Simulation summary

1. MgMoIr2 in P4/mmm, no. 123: PET-OMAD-S (machine-learned potential) elastic stiffness c44 142.7 GPa, Voigt-Reuss-Hill Poisson ratio ν_VRH 0.244, aggregate compressional wave velocity VP 5.114 km s⁻¹, transverse sound velocity vt of the polycrystalline aggregate 2.974 km s⁻¹, ΘD (elastic) 401.1 K
2. Cd4ZnSe5 in I-4m2: PET-OMAD-S (machine-learned potential) elastic stiffness c44 23.71 GPa, Voigt-Reuss-Hill Poisson ratio ν_VRH 0.358, aggregate compressional wave velocity VP 3.672 km s⁻¹, transverse sound velocity vt of the polycrystalline aggregate 1.727 km s⁻¹, ΘD (elastic) 193.1 K
3. Mg4AuAg2 in R-3m: SevenNet-0 (machine-learned potential) elastic stiffness c44 13.66 GPa, Voigt-Reuss-Hill Poisson ratio ν_VRH 0.362, aggregate compressional wave velocity VP 3.574 km s⁻¹, transverse sound velocity vt of the polycrystalline aggregate 1.661 km s⁻¹, ΘD (elastic) 204.1 K
4. ScHfAuZn in P4mm, no. 99: PET-OMAD-S (machine-learned potential) elastic stiffness c44 65.28 GPa, Voigt-Reuss-Hill Poisson ratio ν_VRH 0.342, aggregate compressional wave velocity VP 3.801 km s⁻¹, transverse sound velocity vt of the polycrystalline aggregate 1.865 km s⁻¹, ΘD (elastic) 237.0 K
5. SrGa2Po4 in I422, no. 97: PET-MAD-S 1.6 (machine-learned potential) elastic stiffness c44 16.74 GPa, highest Γ-point phonon frequency of the simulation cell 203.9 cm^-1, Voigt-Reuss-Hill Poisson ratio ν_VRH 0.277, aggregate compressional wave velocity VP 2.521 km s⁻¹, transverse sound velocity vt of the polycrystalline aggregate 1.400 km s⁻¹, ΘD (elastic) 141.2 K
6. CaInAlGe2 in P3m1, no. 156: MACE-MPA-0 (machine-learned potential) elastic stiffness c44 22.17 GPa, Voigt-Reuss-Hill Poisson ratio ν_VRH 0.293, aggregate compressional wave velocity VP 4.143 km s⁻¹, transverse sound velocity vt of the polycrystalline aggregate 2.243 km s⁻¹, ΘD (elastic) 259.0 K
7. Zn5AuCu2 in I4/mmm: MACE-MPA-0 (machine-learned potential) elastic stiffness c44 43.51 GPa, Voigt-Reuss-Hill Poisson ratio ν_VRH 0.354, aggregate compressional wave velocity VP 3.892 km s⁻¹, transverse sound velocity vt of the polycrystalline aggregate 1.849 km s⁻¹, ΘD (elastic) 255.6 K
8. VZrCN in R-3m: SevenNet-l3i5 (machine-learned potential) elastic stiffness c44 160.8 GPa, Voigt-Reuss-Hill Poisson ratio ν_VRH 0.277, aggregate compressional wave velocity VP 8.102 km s⁻¹, transverse sound velocity vt of the polycrystalline aggregate 4.502 km s⁻¹, ΘD (elastic) 677.0 K